Mn₃SeS₂ in P6₃/mmc
functional: r2SCAN+rVV10, averaged at 300 K
average effective mass of holes: 0.54 m0

ilmenite-type CaPbO₃
functional: a calculation of effective masses (r2SCAN on HSE06's structure, without spin-orbit coupling)
average effective mass of holes: 4.52 m0
electron effective mass for density of states calculations: 0.39 m0
m*e along the lightest axis: 0.38 m0
heaviest principal electron mass: 0.44 m0
energy separation to the next conduction band at the CBM: 2.61 eV
m*_DOS,h: 19.49 m0

ZnSb₂O₄ in I222
functional: r2SCAN+rVV10, averaged at 300 K
average effective mass of holes: 1.19 m0

PbGeTeO₆ in P312
functional: r2SCAN, averaged at 300 K
average effective mass of holes: 0.70 m0

chalcopyrite BeCN₂ in I4̄2d
functional: a calculation of effective masses (r2SCAN on HSE06's structure, without spin-orbit coupling)
average effective mass of holes: 0.72 m0
electron effective mass for density of states calculations: 0.39 m0
m*e along the lightest axis: 0.35 m0
heaviest principal electron mass: 0.49 m0
energy separation to the next conduction band at the CBM: 3.85 eV
r2SCAN DOS effective mass of holes: 0.66 m0

MgMoTe2Br2 in P3m1
functional: r2SCAN, averaged at 300 K
average effective mass of holes: 1.06 m0

InTe in R3̄m
functional: a calculation of effective masses (r2SCAN on HSE06's structure, without spin-orbit coupling)
average effective mass of holes: 0.41 m0
electron effective mass for density of states calculations: 0.139 m0
m*e along the lightest axis: 0.136 m0
heaviest principal electron mass: 0.17 m0
energy separation to the next conduction band at the CBM: 1.20 eV
m*_DOS,h: 0.756 m0
experimental value: InTe (tetragonal, I4/mcm): hole mass = 0.26 m_e, electron mass = 0.09 m_e

4H-SnS₂
functional: r2SCAN+rVV10, averaged at 300 K
average effective mass of holes: 1.39 m0

Li₃PbI₅ in Cm
functional: r2SCAN+rVV10, averaged at 300 K
average effective mass of holes: 0.60 m0

TeO3 in R-3c
functional: r2SCAN+rVV10, averaged at 300 K
average effective mass of holes: 3.24 m0

HgAl2S4 in Fd-3m
functional: r2SCAN, averaged at 300 K
average effective mass of holes: 0.70 m0

B₂SeS in P6₃mc
functional: r2SCAN+rVV10, averaged at 300 K
average effective mass of holes: 0.59 m0

α-ZrNCl in Pmmn
functional: r2SCAN+D4, averaged at 300 K
average effective mass of holes: 0.76 m0

BiTaO₄ in C2/c
functional: a calculation of effective masses (r2SCAN on HSE06's structure, without spin-orbit coupling)
average effective mass of holes: 0.83 m0
electron effective mass for density of states calculations: 2.703 m0
m*e along the lightest axis: 0.95 m0
heaviest principal electron mass: 2.397 m0
energy separation to the next conduction band at the CBM: 0.18 eV
m*_DOS,h: 1.488 m0

ScGeTe₃ in R3̄
functional: r2SCAN, averaged at 300 K
average effective mass of holes: 0.45 m0

β-SnS in Cmcm
functional: a calculation of effective masses (r2SCAN on HSE06's structure, without spin-orbit coupling)
average effective mass of holes: 0.15 m0
electron effective mass for density of states calculations: 0.38 m0
m*e along the lightest axis: 0.11 m0
heaviest principal electron mass: 0.77 m0
energy separation to the next conduction band at the CBM: 3.37 eV
m*_DOS,h: 0.33 m0
experimental value: SnS (Pnma): electron mass = 0.45 m_e (density-of-states, approximate); SnS (orthorhombic, Pnma): hole mass = 0.95 m_e (density-of-states)

Ca₂CdAs₂ in Cmc2₁
functional: a calculation of effective masses (r2SCAN on HSE06's structure, without spin-orbit coupling)
average effective mass of holes: 0.49 m0
electron effective mass for density of states calculations: 0.16 m0
m*e along the lightest axis: 0.15 m0
heaviest principal electron mass: 0.21 m0
energy separation to the next conduction band at the CBM: 0.45 eV
m*_DOS,h: 0.59 m0

BaAl₂Te₄ in P4/nbm
functional: r2SCAN+rVV10, averaged at 300 K
average effective mass of holes: 0.81 m0

RbBiF₄ in Cmc2₁
functional: r2SCAN, averaged at 300 K
average effective mass of holes: 1.61 m0

TlCl in Cmcm
functional: r2SCAN+rVV10, averaged at 300 K
average effective mass of holes: 0.55 m0
experimental value: TlCl (CsCl structure, Pm-3m): hole mass = 0.58 m_e (along parallel, polaron mass, X point)

Zr3I2Br4 in Cm
functional: r2SCAN, averaged at 300 K
average effective mass of holes: 0.68 m0

Na2MgSnS4 in P2/m
functional: r2SCAN, averaged at 300 K
average effective mass of holes: 1.17 m0

LaPSe in P2₁/m
functional: r2SCAN, averaged at 300 K
average effective mass of holes: 2.84 m0

MgAl2Te4 in R-3m
functional: r2SCAN, averaged at 300 K
average effective mass of holes: 1.71 m0

Cr₂Se₂S in C2/m
functional: r2SCAN, averaged at 300 K
average effective mass of holes: 0.44 m0

CsScCdPo₃ in Cmcm
functional: r2SCAN+rVV10, averaged at 300 K
average effective mass of holes: 0.32 m0

NiAs-type MgTe
functional: r2SCAN+rVV10, averaged at 300 K
average effective mass of holes: 0.54 m0

Sr₂YH₇ in Immm
functional: r2SCAN, averaged at 300 K
average effective mass of holes: 0.30 m0

TlSbO3 in R-3
functional: r2SCAN, averaged at 300 K
average effective mass of holes: 0.88 m0

double perovskite La₂MgGeO₆
functional: a calculation of effective masses (r2SCAN on HSE06's structure, without spin-orbit coupling)
average effective mass of holes: 1.88 m0
electron effective mass for density of states calculations: 3.52 m0
m*e along the lightest axis: 2.10 m0
heaviest principal electron mass: 2.32 m0
energy separation to the next conduction band at the CBM: 0.00 eV
m*_DOS,h: 8.93 m0

KZnAs in P6₃/mmc
functional: r2SCAN, averaged at 300 K
average effective mass of holes: 0.401 m0

Hg₂AlPSe₂ in Cc
functional: a calculation of effective masses (r2SCAN on HSE06's structure, without spin-orbit coupling)
average effective mass of holes: 0.85 m0
electron effective mass for density of states calculations: 0.11 m0
m*e along the lightest axis: 0.09 m0
heaviest principal electron mass: 0.14 m0
energy separation to the next conduction band at the CBM: 1.06 eV
m*_DOS,h: 3.39 m0